{"compound": "V_O in a-Ga-Zn-O (Ga:Zn = 1:1)", "system": "162-atom sample no. 5", "method": "HSE06 (relaxed in HSE06)", "remark": "a learned potential made the glass; not checked against measurements; the RPA puts such levels lower in energy; corrected for the glass's own relaxation", "thermodynamic (+2/0) level measured downwards from the conduction band minimum, with the site optimized separately for each charge state [eV]": 0.21}
{"compound": "interstitial F in amorphous In-Zn oxide (In:Zn = 1:2)", "system": "at a site where it rests at charge -1 as a fluoride ion, with F bonded to Zn at 2.19 Å, In at 2.29 Å, Zn at 2.37 Å, In at 2.50 Å, In at 2.56 Å, Fermi level at the conduction band minimum, against ½F2", "method": "r2SCAN meta-GGA", "remark": "a learned potential made the glass; not checked against measurements; one site in one model", "formation energy in charge state -1 [eV]": -2.97}
{"compound": "sinoite (disilicon dinitride oxide)", "system": "F_O–H_i complex, charge -2, atom: F with 1 Si at 1.75 Å, part of the defect", "method": "PBEsol ΔSCF on r2SCAN geometries", "remark": "such values missed their lab check, which had only other elements", "F 1s core-level binding energy shift relative to substitutional F on the O site in charge state +1 [eV]": -6.46}
{"compound": "interstitial Cu in fluorinated silica glass (SiOF) containing 7% F", "system": "charge -1, Fermi level at mid-gap, mean over cells' lowest sites", "method": "DD-PBE0 on r2SCAN geometries", "remark": "not checked against measurements; the glass is a bond-switching model", "solution energy relative to a free Cu atom [eV]": 2.68}
{"compound": "gas-phase reaction SeH(OiPr) → Se + iPrOH", "method": "CCSD(T)//PBE0-D3(BJ)", "remark": "not checked against measurements; the products need a change of spin", "one-step enthalpy of the transition state relative to the reactants at 298 K [kJ mol⁻¹]": 158.7}
{"compound": "gas-phase dissociative ionization e⁻ + BBr3(thf) → BBr2(thf) + Br⁺ + 2 e⁻", "system": "thf: tetrahydrofuran", "method": "r2SCAN-D4//ωB97X-D3(BJ)", "remark": "not checked against measurements", "0 K thermochemical limit for the reaction [eV]": 15.79}
{"compound": "unmodified (-111) face of monoclinic-phase HfO2", "system": "ligand transfer O* + PCl3 → O-PCl2* + Cl*, which hands Cl to a top Hf atom (originally bonded to 6 O), 1.31 nm² cell", "method": "r2SCAN+rVV10", "remark": "not checked against measurements; the ligand ends on another atom", "activation energy from the adsorbed state [eV]": 0.05, "saddle-point energy relative to the separated reactants [eV]": -1.07, "reverse activation barrier, E_a,rev [eV]": 1.83, "overall activation barrier (maximum energy increase from any state to a subsequent one) [eV]": 0.05}
{"compound": "amorphous InGaZnO4 generated with a cooling rate of 270 K/ps", "system": "O atom (bonded to 3 In; 2.88 Å from the defect) at an O vacancy holding one H (charge -1; as H on metal; the missing O was bonded to 1 In, 1 Ga and 2 Zn; nearest metals Ga at 1.9 Å, Zn at 2.4 Å, Zn at 2.5 Å, In at 2.9 Å and Ga at 3.4 Å)", "method": "r2SCAN meta-GGA", "remark": "not checked against measurements; a learned potential made the glass; it may ionize in a larger cell; metals trap two of the electrons, and in HSE06 such forms are almost never as stable as charge +1; without the cell's charged background, about 0.2 eV higher per unit of positive charge; with the core hole its sign may differ", "O 1s BE shift (initial state only) vs. mean O BE of the defect-free film [eV]": -0.25, "initial-state O 1s core-level binding energy shift relative to the same atom in the defect-free structure [eV]": 0.37}
{"compound": "aqueous-phase Ge–H bond breaking by the OH⁻ ion in GeH2(GeH3)-H (a molecular model of germanium)", "system": "3 further explicit waters, etchant at 1 mol/L, direct path with no adduct", "method": "ωB97M-V/C-PCM//B3LYP-D4", "remark": "this method missed its lab check; rough, as its top isn't a saddle; ωB97M-V's barriers for Ge and SiGe are far above those from measured etch rates", "activation free energy at 25 °C (largest rise from the reactants or any earlier minimum) [kJ mol⁻¹]": 121.9, "log10(k_Eyring/s⁻¹) per bond at 25 °C with 1 mol/L etchant": -8.6}
{"compound": "2H-aluminum nitride", "system": "Co_Al, neutral, 4 unpaired electrons, 1e20 defects/cm³", "method": "HSE06 (partly with r2SCAN force constants) + T-matrix and Boltzmann transport", "remark": "the same calculation in r2SCAN missed its lab check; leaves out scattering by the defect's spin or reorientation", "average rate of phonon scattering by defects at 2 THz from bond-stiffness changes alone [ns⁻¹]": 0.14, "average rate of phonon scattering by defects at 3 THz from bond-stiffness changes alone [ns⁻¹]": 0.69, "average rate of phonon scattering by defects at 4 THz from bond-stiffness changes alone [ns⁻¹]": 2.2, "average rate of phonon scattering by defects at 6 THz from bond-stiffness changes alone [ns⁻¹]": 33, "average rate of phonon scattering by defects at 8 THz from bond-stiffness changes alone [ns⁻¹]": 53, "average rate of phonon scattering by defects at 12 THz from bond-stiffness changes alone [ns⁻¹]": 34}
{"compound": "the gas-phase addition OsO4 + BH3 → OsH(O)3(BH2O)", "method": "ωB97X-D3(BJ)", "S(products) − S(reactants) at 298 K and 1 bar [J/(mol K)]": -123.5, "ZPE contribution to the enthalpy of reaction [kJ mol⁻¹]": 12.6}
{"compound": "Si3Ge (P-4m2) with a substitutional As concentration of 7.5×10²⁰/cm³ (2.08% of Si lattice sites)", "system": "ordered alloy, periodic array of neutral dopants, site beside 2 Si and 2 Ge, at the undoped r2SCAN lattice, site symmetry mm2, no spin-orbit coupling", "method": "LAK on r2SCAN geometries", "remark": "the same calculation in HSE06 missed its lab check; another form is close in energy, and other methods may prefer it; the sampled k-points may miss some valleys", "E_F − E_V [eV]": 1.268, "electron conductivity effective mass [m_e]": 0.466, "intraband plasma frequency [eV]": 1.49}
{"compound": "gas-phase dissociation MoCp2H⁺ → MoCp2 + H⁺", "method": "ωB97M-V//ωB97X-D3(BJ)", "remark": "not checked against measurements", "fragmentation energy at 0 K [eV]": 10.04}
{"compound": "Si2H6* on Si-terminated t-MoSi2(112)", "method": "r2SCAN+rVV10//rev-vdW-DF2", "remark": "the same calculation in rev-vdW-DF2 missed its lab check", "adsorption energy, with more negative values meaning stronger binding [eV]": -0.38, "ΔE_form (ref. SiH4(g) and H2(g)) [eV]": -0.25}
{"compound": "unpassivated clean GaN(11-20) surface", "system": "reaction Mg (adatom) + Ga (top layer) → Mg (top layer) + Ga (adatom) (an adatom's exchange into the top layer), 1.14 nm² cell", "method": "RPBE//r2SCAN+rVV10", "remark": "not checked against measurements", "activation barrier [eV]": 0.56, "barrier for the reverse reaction [eV]": 1.43}
{"compound": "the gas-phase dissociative ionization e⁻ + Mo(EtCp)2H2 → Mo(EtCp)2H⁺ + H + 2 e⁻", "method": "ωB97M-V//ωB97X-D3(BJ)", "remark": "not checked against measurements; a ground state's spin is unsure", "0 K thermochemical limit for the reaction [eV]": 8.58}
{"compound": "vacant O site near the interface of amorphous Al2O3 on bixbyite-phase In2O3(001)", "system": "0.1 Å into the bixbyite In2O3 from interface 2, total charge +1, reaction: H in the O vacancy → the vacancy + H on a nearby anion", "method": "r2SCAN meta-GGA", "remark": "one path at one site in one model; may include a change elsewhere in the stack; only H's modes are counted; not checked against measurements", "zero-point energy of the transition state minus that of the reactant state, with hydrogen [eV]": -0.057, "zero-point energy correction to the forward activation energy, with deuterium [eV]": -0.040, "zero-point energy correction to the reverse barrier for hydrogen [eV]": -0.203, "ΔE_ZPE,rev (D) [eV]": -0.144, "zero-point energy correction to the reaction energy, with hydrogen [eV]": 0.146, "ΔZPE of reaction for D [eV]": 0.104}
{"compound": "a-Al2O3 on a-SiO2", "system": "Al atom (bonded to 4 O at 1.77 to 1.98 Å and 1 Si at 2.58 Å; 1.5 Å from the defect's centre; 0.2 Å into the amorphous Al2O3 from the interface) at an O vacancy (charge 0; 0.5 Å into the amorphous SiO2 from the interface) in a stack", "method": "PBEsol ΔSCF on HSE06 geometries", "remark": "atoms' shifts narrowly missed their lab check; one small model of the interface; the frozen core made Al's shifts 12% off in test molecules", "defect-induced shift in the Al 2p binding energy of the same atom [eV]": 0.06, "Al 2p initial-state shift referenced to the same atom without the defect [eV]": 0.43, "final-state component of the Al 2p CLS vs. the same atom in the defect-free cell [eV]": -0.37}
{"compound": "Te-doped Si3Ge (P-4m2, 1.5×10²¹ cm⁻³, 4.17% of Si sites substituted)", "system": "ordered alloy, periodic array of neutral dopants, site beside 2 Si and 2 Ge, at the undoped r2SCAN lattice, site symmetry mm2, no spin-orbit coupling", "method": "r2SCAN meta-GGA", "remark": "not checked against measurements; another form is close in energy, and other methods may prefer it", "number of conduction electrons per impurity atom": 2}
{"compound": "NO(ads) on NiAl(110) with Al/Ni termination", "method": "optB88-vdW//rev-vdW-DF2", "remark": "the same calculation in rev-vdW-DF2 missed its lab check on binding energies", "harmonic Gibbs free energy of adsorption at 10 Pa and 200 °C [eV]": -0.85, "harmonic Gibbs free energy of adsorption at 10 Pa and 300 °C [eV]": -0.59, "harmonic Gibbs free energy of adsorption at 10 Pa and 400 °C [eV]": -0.35}
{"compound": "AlCl3 on GaN(0001) with 0.75 Cl per top Ga atom", "system": "coverage 0.95 per nm², intact", "method": "r2SCAN+rVV10", "remark": "the slab has an unscreened polarization field", "energy cost of deforming the surface to its adsorbed geometry [eV]": 0.06, "adsorbate preparation energy [eV]": 0.19, "adsorbate-surface interaction energy relative to the deformed fragments [eV]": -0.83, "non-local dispersion part of the adsorption energy [eV]": -0.30, "zero-point vibrational energy difference upon adsorption [eV]": 0.02, "highest harmonic ν̃ of the adsorbate [cm-1]": 590}
{"compound": "reaction SiF3(NiPr2)(g) + e⁻ → SiF2(NiPr2)(g) + F⁻(g)", "method": "ωB97M-V//ωB97X-D3(BJ)", "remark": "not checked against measurements", "0 K thermochemical limit for the reaction [eV]": 3.71}
{"compound": "Pca2₁ HfO2 with 12.5% Y on cation sites and 6.25% F on anion sites", "system": "stress-free, one quasi-random Hf28Y4O60F4 cell, lowest unconstrained path found for polarization reversal in 32 formula units", "method": "GGA-PBEsol", "remark": "not checked against measurements", "ferroelectric switching barrier [meV per formula unit]": 57.3}
{"compound": "tetragonal PbTiO3", "space_group": "P4mm", "system": "Al on Ti's site, with the pure elements as reservoirs", "method": "HSE06 hybrid DFT", "remark": "a hybrid suits this metal reservoir poorly; not checked against measurements", "energy of defect formation with the Fermi level at the gap centre [eV]": 1.77, "lowest-formation-energy charge state at midgap [e]": -1, "formation energy at the VBM for charge state -1 [eV]": 3.34}